Calculated properties

Q: What does PBEsol give for the band of the bend of SiH bonded to three Si (4 modes per cell) at the reacting site before the step PH3(g) → PH2* + H* (at two bonded surface atoms (bare Si and bare Si)) on Si(110) slab with H atoms on the remaining surface sites (A$_{cell}$ = 1.3 nm²) (remark: not checked against measurements; rough, from few k-points)?
A: The IR band intensity per simulation cell (sum over both field directions parallel to the surface) is 1100 km/mol.

Q: What does r2SCAN+rVV10 give for the band of the bend of OH bonded to Si (mixed with the Si-O stretch of OH bonded to Si; the lower in wavenumber of 2 such; one mode per cell) at the reacting site before the step O-H* + Mo(NtBu)2(NMe2)2 → O-Mo(NtBu)2(NMe2)* + HNMe2 on Q³ α-cristobalite SiO$_{2}$(101) surface (4.9 SiOH nm⁻²) (A$_{cell}$ = 1.6 nm²) (remark: not checked against measurements)?
A: The infrared intensity per cell for polarization perpendicular to the surface is 0.0 km/mol.

Q: What does PBEsol give for the band of the rock of CH3 bonded to C (mixed with the rock of CH2 bonded to C and N; the 3rd highest in wavenumber of 3 such; 2 modes per cell) at the reacting site after the step N-H* + Hf(NEtMe)4 → N-Hf(NEtMe)3* + HNEtMe on (0001) surface of β-Si$_{3}$N$_{4}$ bearing 6.0 NH$_{2}$ and 6.0 NH per square nanometer (A$_{cell}$ = 1.5 nm²) (remark: not checked against measurements; the product may have lower forms; rough, from few k-points)?
A: The IR band intensity per simulation cell (sum over both field directions parallel to the surface) is 10 km/mol.